Mg3MnBr8 (R-3m) was studied in r²SCAN+U+rVV10 shifted to the HSE06 gap, where its refractive index for 589 nm light polarised normal to the c axis equals 1.90 and its nc(589 nm) equals 1.86.
MgLiCsS2 (C2/m, No. 12) was studied in r²SCAN+rVV10 shifted to the HSE06 gap, where its refractive index n along [010] at λ = 589 nm equals 2.00, its index of refraction at 589 nm for light polarized 24° from the c-axis equals 2.00 and its n (λ = 589 nm, E at 54° to a) equals 2.01.